| Crystal | Case | Functional | Remark | Charge state at the electrode's Fermi level [e] | Number of Bader electrons that the electrode gains from the defect | Shortest distance across the vacancy, Hf-Hf [Å] |
|---|---|---|---|---|---|---|
| O vacancy in a TiN(111)/monoclinic HfO2(001)/TiN(111) stack | in m-HfO2, 4.7 Å from the outermost atomic plane of the electrode at interface 2, coordinated by 3 Hf, 6.3×10¹³ cm⁻² | r2SCAN | one site in one model | 0.00 | -0.04 | 3.36 |